| formula | symmetry | functional | result |
|---|---|---|---|
| Al2AmSe4 | Cccm | r2SCAN+rVV10 | zz component of the Al electric-field-gradient tensor in its principal axis system -0.87 ×10²¹ V/m²; EFG asymmetry parameter η at the Al site 0.29; magnitude of the Al quadrupole coupling constant 3.08 MHz; highest Al NQR frequency 0.908 MHz |
| Dy2Ru2O7 | Fd-3m | r2SCAN | θCW without 4f moments -449 K |
| Mg2Pd5Ag | I4/mmm | r2SCAN | bare Drude plasma energy 5.39 eV; −ε′/ε″ (633 nm) 0.22; solar absorptivity of the opaque material 35 %; T_vis of a 10 nm film 26 %; spectral width of the hyperbolic regime 0.00 eV; interband ε2 averaged over 800–2500 nm 26 |
| La2Ni3Ga5 | Ibam | r2SCAN | density of electronic states at εF 0.47 per eV per atom |
| C4H14Cl2NO8Sm | P21 | r2SCAN+rVV10 | C11 51.7 GPa; C12 14.5 GPa; C13 25.4 GPa; C22 23.6 GPa; C23 17.2 GPa; C33 55.9 GPa |
| NaSrIrH6 | F-43m | r2SCAN shifted to the HSE06 gap | long-wavelength refractive index 1.90; high-frequency dielectric constant 3.60; real refractive index (589 nm) 1.94; Abbe value 32; lowest photon energy with direct absorption coefficient α_dir ≥ 1 μm⁻¹ 5.15 eV; calculated excess of the optical onset over the energy gap 0.40 eV |
| CaYAgAl | F-43m | r2SCAN | interband ε2 at 0.5 eV 50; interband ε2 at 0.75 eV 27; interband ε2 at 1 eV 18; interband ε2 at 1.25 eV 9.1; interband ε2 at 1.5 eV 8.4; interband ε2 at 2 eV 11 |
| MgAl2GeO6 | C2/c | r2SCAN | formation energy -2.71 eV per atom |
| SrCu5Zn7 | Imm2 | r2SCAN | B0 93 GPa |
| C12H11NO7 | P-1 | r2SCAN+rVV10 | E_above_hull 378 meV/atom; cohesive energy Ec 4.92 eV per atom; ρ 1.59 g/cc |
| La3AgZn2 | P4/mmm | r2SCAN | bare Drude plasma energy 3.82 eV; lowest of the three principal unscreened plasma energies 3.17 eV; lowest-energy plasmon 11.51 eV; −ε′/ε″ (633 nm) 0.34; solar absorptivity of the opaque material 38 %; T_vis of a 10 nm film 26 % |
| NdCdGa | P-62m | r2SCAN | average volume of neodymium atoms by Bader partitioning 22.1 Å3; average volume of cadmium atoms by Bader partitioning 23.9 Å3; average volume of gallium atoms by Bader partitioning 24.8 Å3 |
| YCoTeO6 | P-31c | r2SCAN+U shifted to the HSE06 gap | lowest photon energy with direct absorption coefficient α_dir ≥ 1 μm⁻¹ 4.70 eV; calculated excess of the optical onset over the energy gap 0.07 eV; lowest photon energy with direct absorption coefficient α_dir ≥ 10 μm⁻¹ 4.88 eV; optical absorption coefficient for vertical transitions at a wavelength of 589 nm 0.00 per μm; ideal solar cell efficiency η (thickness L = 0.5 μm, direct absorption) 0.0 % |
| Ba4Ag3Sn | Pmm2 | r2SCAN | Sn 5p orbital occupancy per atom 4.0; tin 5p band centre (filled states only, Fermi level at zero) -1.25 eV |
| TiNi9As2 | P4/mmm | r2SCAN | Ti 3d orbital occupancy per atom 2.9; titanium 3d band centre (filled states only, Fermi level at zero) -3.00 eV; Ni 3d orbital occupancy per atom 8.9; nickel 3d band centre (filled states only, Fermi level at zero) -2.23 eV; As 4s orbital occupancy per atom 1.7; arsenic 4s band centre (filled states only, Fermi level at zero) -12.83 eV |
| ordered Ta0.5Nb2.5Pt | P-4m2 | r2SCAN | average Bader charge of Ta 0.71 e; average Bader charge of Nb 0.71 e; average Bader charge of Pt -2.12 e |
| RbBaAs3 | C2/m | HSE06 | calculated direct band gap 1.00 eV; calculated Eg^SOC 0.97 eV |
| Pt12Cu3Al | P4/mmm | r2SCAN | plasma energy ħω_p 5.18 eV; rms Fermi velocity ⟨v_F²⟩^(1/2) 4.26 ×10⁵ m/s; bulk resistivity × electron mean free path 8.75 ×10⁻¹⁶ Ω m²; minimum plasma frequency 4.98 eV; ħω_p (max) 5.28 eV; product of resistivity and electron mean free path along the most favourable axis 8.28 ×10⁻¹⁶ Ω m² |
| Sr8MgPt2 | C2/m | r2SCAN | zz component of the Mg electric-field-gradient tensor in its principal axis system -0.95 ×10²¹ V/m²; EFG asymmetry parameter η at the Mg site 0.19; magnitude of the Mg quadrupole coupling constant 4.56 MHz; highest Mg NQR frequency 1.36 MHz |
| Bi5Rh2O12 | C2/m | r2SCAN | Bi 6s orbital occupancy per atom 1.8; bismuth 6s band centre (filled states only, Fermi level at zero) -8.97 eV; Bi 6p orbital occupancy per atom 1.2; bismuth 6p band centre (filled states only, Fermi level at zero) -4.63 eV; Rh 4d orbital occupancy per atom 7.0; rhodium 4d band centre (filled states only, Fermi level at zero) -3.24 eV |
| Fe6GaSi | P4/mmm | r2SCAN | Si 3p orbital occupancy per atom 3.3; silicon 3p band centre (filled states only, Fermi level at zero) -4.66 eV |
| C6H6N2O4S | P2_1 | r2SCAN+rVV10 | linear pressure coefficient of Eg -61.0 meV/GPa; calculated slope of Eg versus the natural logarithm of volume 0.88 eV; calculated direct-gap volume deformation potential aV 0.88 eV; B 14.4 GPa |
| La5Ir3Al2 | I2_13 | r2SCAN | zz component of the Al electric-field-gradient tensor in its principal axis system 2.28 ×10²¹ V/m²; EFG asymmetry parameter η at the Al site 0.00; magnitude of the Al quadrupole coupling constant 8.08 MHz; highest Al NQR frequency 2.42 MHz |
| La8O8Te3Se | P4/mmm | r2SCAN | Te 5s orbital occupancy per atom 1.7; Te 5s-band center vs. VBM (occupied states) -9.91 eV; Te 5p orbital occupancy per atom 4.7; Te 5p-band center vs. VBM (occupied states) -1.41 eV; Se 4p orbital occupancy per atom 4.8; Se 4p-band center vs. VBM (occupied states) -1.51 eV |